PBEsol predicts that an Y_La center (next to 6 Te) in La₄Te₃S (space group R3̄m) (1 in 16) has a substitution energy of 0.4 eV. r²SCAN predicts that a Ni_Rh center in LaRhSb₂ (space group C2/m) (1 in 8) has a substitution energy of 0.3 eV. HSE06 predicts that a Si_Ni center in β-nickel monoaluminide (1 in 16) has a substitution energy of 2.2 eV. PET-OMAD-S (machine-learned potential) gives Cd substituting for Bi in Pd9Al2Bi (space group P4/mmm) (1 in 4) a substitution energy of -0.2 eV. r2SCAN-L predicts that a Sc_Lu center in LuIr₃B₂ (space group P6/mmm) (1 in 6) (remark: doubtful: it includes the strain energy of another functional's geometry) has a substitution energy of 0.3 eV. optB88-vdW gives Mo substituting for Ti in TiNbSi (space group P31m) (1 in 9) (remark: doubtful: it includes the strain energy of another functional's geometry) a substitution energy of 0.9 eV. r2SCAN+SOC gives an In_Pb center in Zr₅Pb₃Sb (space group P6₃/mcm) (1 in 12) (remark: doubtful: it includes the strain energy of another functional's geometry) a substitution energy of 0.0 eV. optPBE-vdW gives a Cd_Ni center in trirutile nickel tantalate (1 in 4) (remark: doubtful: it includes the strain energy of another functional's geometry) a substitution energy of -0.5 eV. r²SCAN predicts that a Zn_Ag center in stannite Ag₂CdGeSe₄ (1 in 8) has a substitution energy of -0.4 eV. optB88-vdW predicts that a Bi_W center (site 3 of 3) in TaW₃S₄Se₄ (space group Pm) (1 in 6) (remark: doubtful: it includes the strain energy of another functional's geometry) has a substitution energy of 5.4 eV. r²SCAN gives a Hf_Sc center in ScFe₄Ga (space group F4̄3m) (1 in 4) a substitution energy of -0.1 eV. r2SCAN+rVV10 gives a Si_Ga center (4-fold site) in SrFeGa₄ (space group Pmma) (1 in 16) (remark: doubtful: it includes the strain energy of another functional's geometry) a substitution energy of 0.0 eV.